First-principles data

| formula | symmetry | system | functional | remark | result | experiment |
|---|---|---|---|---|---|---|
| Sr2AgAuBi2 | Cm | - | vdW-DF-cx | - | mean density of states in a window of roughly ±0.4 eV centred on E_F 0.103 states/eV per atom | - |
| AlTa3C2 MAX phase | - | +1.5% uniaxial strain parallel to [0001] | MS-PBEl | - | mean density of states in a window of roughly ±0.4 eV centred on E_F 0.176 states/eV per atom; elastic strain energy 2.869 meV atom⁻¹; stress along the uniaxial loading direction (positive for tension) 4.777 GPa | - |
| Nb2TiPtS8 | P3m1 | biaxially strained by +2.4% in the (0001) plane, cell otherwise fixed | GFN1-xTB (tight binding) | doubtful: it relaxed to a cell whose proportions differ from the given one's by over 8% | mean density of states in a window of roughly ±0.4 eV centred on E_F 1.085 states/eV per atom; elastic strain energy 6.794 meV atom⁻¹; mean in-plane stress σ_∥ (positive = tensile) 2.560 GPa | - |
| Al2TiHf | Cmmm | - | rMS-RPBEl | - | mean density of states in a window of roughly ±0.4 eV centred on E_F 0.783 states/eV per atom | - |
| PtRh2ScB | P4/mmm | - | r2SCAN | - | mean density of states in a window of roughly ±0.4 eV centred on E_F 0.139 states/eV per atom | - |
| Pd2CuZn | P-1 | - | LDA | - | mean density of states in a window of roughly ±0.4 eV centred on E_F 0.450 states/eV per atom | - |
| PbSc2 | P6_3/mmc | - | PBEsol+SOC | - | mean density of states in a window of roughly ±0.4 eV centred on E_F 1.328 states/eV per atom | - |
| Mn3VNb2 | P4/mmm | - | MS2 | - | mean density of states in a window of roughly ±0.4 eV centred on E_F 0.379 states/eV per atom | - |
| Co3ScB2 | P6/mmm | - | PBEsol | - | mean density of states in a window of roughly ±0.4 eV centred on E_F 0.614 states/eV per atom | - |
| CrCo2 | Immm | - | r2SCAN | - | mean density of states in a window of roughly ±0.4 eV centred on E_F 1.080 states/eV per atom; spin polarization near the Fermi level -41.51 %; maximum local spin moment 2.503 μ_B | - |
| Au9Pt2Ni | C2/m | - | HSE06 | - | mean density of states in a window of roughly ±0.4 eV centred on E_F 0.352 states/eV per atom; mixing energy relative to PtAu3 and NiAu3 in the R-3m structure 2.948 meV atom⁻¹ | - |
| Pt3Mo | P6_3/mmc | - | WC | - | mean density of states in a window of roughly ±0.4 eV centred on E_F 0.817 states/eV per atom | - |
| δ-Ni2Al3 | P-3m1 | - | r2SCAN | - | mean density of states in a window of roughly ±0.4 eV centred on E_F 0.261 states/eV per atom; maximum zone-centre phonon frequency ω_max of the modelled cell 389.1 cm^-1 | - |
| GaNiRuMn | I-4m2 | - | SCAN+rVV10 | - | mean density of states in a window of roughly ±0.4 eV centred on E_F 0.486 states/eV per atom; spin polarization near the Fermi level 70.45 %; maximum local spin moment 3.492 μ_B | - |
| SrYAl3Ga | R3m | - | PBEsol | - | mean density of states in a window of roughly ±0.4 eV centred on E_F 0.525 states/eV per atom; shear modulus (VRH average) 48.03 GPa; Young's modulus (Voigt–Reuss–Hill average) 116.2 GPa; maximum zone-centre phonon frequency ω_max of the modelled cell 346.9 cm^-1; mixing energy relative to SrYAl4 and SrYGa4 in the F-43m structure -7.182 meV atom⁻¹; Poisson's ratio (Hill) 0.210 | - |
| Sn7Ge3PbSi | P3m1 | at a pressure of 3 GPa | HSE06 | - | mean density of states in a window of roughly ±0.4 eV centred on E_F 0.038 states/eV per atom | - |
| Pt5W | P2/m | - | HSEsol | - | mean density of states in a window of roughly ±0.4 eV centred on E_F 0.600 states/eV per atom | - |
| Al4Ru2Ti3Sc3 | I4/mmm | sheared by +2.25% between the [100] and [001] axes | r²SCAN+D3(BJ)-ATM | - | mean density of states in a window of roughly ±0.4 eV centred on E_F 0.713 states/eV per atom; elastic strain energy 2.246 meV atom⁻¹; shear stress 1.937 GPa | - |
| LaTa2Ru3 | P4/mmm | - | r²SCAN+SOC | - | mean density of states in a window of roughly ±0.4 eV centred on E_F 0.553 states/eV per atom | - |
| NbTaZrHfGe2 | C2/c | - | WC | - | mean density of states in a window of roughly ±0.4 eV centred on E_F 0.512 states/eV per atom | - |
| Pd3Al | R-3m | - | HSE06 | - | mean density of states in a window of roughly ±0.4 eV centred on E_F 0.555 states/eV per atom; maximum zone-centre phonon frequency ω_max of the modelled cell 244.0 cm^-1 | - |
| MoHfTe4 | P2 | - | SCAN+rVV10 | - | mean density of states in a window of roughly ±0.4 eV centred on E_F 0.603 states/eV per atom | - |
| ScCo2BSi | Fmm2 | - | BEEF-vdW | - | mean density of states in a window of roughly ±0.4 eV centred on E_F 0.502 states/eV per atom | - |
| pyrite iridium(IV) oxide | - | - | r²SCAN+rVV10 | - | mean density of states in a window of roughly ±0.4 eV centred on E_F 0.617 states/eV per atom | - |
| Sn6NiCoRe4 | Immm | - | LDA | - | mean density of states in a window of roughly ±0.4 eV centred on E_F 0.710 states/eV per atom | - |
| Ga3CdCa | F222 | - | PBEsol+D3(BJ) | - | mean density of states in a window of roughly ±0.4 eV centred on E_F 0.218 states/eV per atom | - |
| Ag4ScMg | F-43m | - | r2SCAN | - | mean density of states in a window of roughly ±0.4 eV centred on E_F 0.498 states/eV per atom; maximum zone-centre phonon frequency ω_max of the modelled cell 258.6 cm^-1 | - |
| Ti2ZrW3N6 | P4/mmm | using the Hf3ZrTi2N6 cell parameters | r2SCAN | - | mean density of states in a window of roughly ±0.4 eV centred on E_F 0.570 states/eV per atom | - |
| Fe3O4 (triiron tetraoxide) | Fd-3m | at a pressure of 5 GPa | r2SCAN | - | mean density of states in a window of roughly ±0.4 eV centred on E_F 0.455 states/eV per atom; spin polarization near the Fermi level -99.73 %; maximum local spin moment 3.953 μ_B | Fe3O4 (Fd-3m) at ambient pressure: ordered moment 3.6 μB (single crystal, for Fe, 298 K, B (octahedral) site, possibly 1.2% Ti, room temperature uncertain) |
| AlB2-type Zn2Sc | - | - | LDA | - | mean density of states in a window of roughly ±0.4 eV centred on E_F 0.698 states/eV per atom | - |
| In3Al3Ru4Mn2 | I4/mmm | using the Mn2Fe4Al3In3 cell parameters | HISS | - | mean density of states in a window of roughly ±0.4 eV centred on E_F 0.307 states/eV per atom; spin polarization near the Fermi level -17.45 %; maximum local spin moment 4.531 μ_B | - |
| Mo2Ge | P-31m | - | LAK | - | mean density of states in a window of roughly ±0.4 eV centred on E_F 0.495 states/eV per atom | - |